Computed values

compound  symmetry  case  method  result
BSb  F-43m  gap: HSE06, wavelength: 193, period: 100, width: 30, height: 150  r2SCAN with the gap of HSE06, with independent particles  film's refractive index n at 193 nm 2.26; film's extinction coefficient k at 193 nm 3.21
La3SnSi  #65  -  r2SCAN+rVV10  volume 31 Å³ per atom